{"formula": "orthorhombic perovskite BaCeO₃(121) slab", "sg": "Pnma, orthorhombic", "xc": "r2SCAN", "surface energy [J/m2]": 0.88}